1. AsAlO<sub>3</sub> [R3m, no. 160], at 1.5 GPa: r2SCAN hole mass (harmonic mean over directions) 1.429 m_e
2. MgO, under uniaxial strain of +0.75% in the [110] direction: GLLB-SC hole mass (harmonic mean over directions) 1.186 m_e
3. Cs<sub>2</sub>Ge<sub>2</sub>Cl<sub>3</sub>Br<sub>3</sub> [Cm, no. 8], ε<sub>biax</sub> = +1.2% in the (001) plane: PBEsol hole mass (harmonic mean over directions) 0.041 m_e
4. ScIn<sub>2</sub>Al<sub>3</sub>N<sub>6</sub> [P3m1, no. 156]: r2SCAN hole mass (harmonic mean over directions) 0.667 m_e
5. MgCdAl4O8 [F-43m]: r2SCAN (remark: doubtful) hole mass (harmonic mean over directions) 1.125 m_e
6. GeZr<sub>2</sub>O<sub>6</sub> [C2, no. 5]: PBE (remark: doubtful) hole mass (harmonic mean over directions) 3.652 m_e
7. ferroelectric orthorhombic HfO<sub>2</sub>, ε<sub>biax</sub> = -2% in the (001) plane: PBE hole mass (harmonic mean over directions) 2.101 m_e, mean in-plane stress, positive in tension -9.753 GPa
8. Cd5Se2Te3 [I-4m2]: PBE hole mass (harmonic mean over directions) 0.126 m_e